Calculated properties

| formula | space group | functional | density [g/cm³] | energy above competing phases [meV/atom] | cohesive energy [eV/atom] |
|---|---|---|---|---|---|
| NaScCl3 | Fddd | r2SCAN meta-GGA | 2.47 | 82 | 3.89 |
| Ba3YRu2O9 | P63/mmc | r2SCAN meta-GGA | 6.42 | -4 | 5.75 |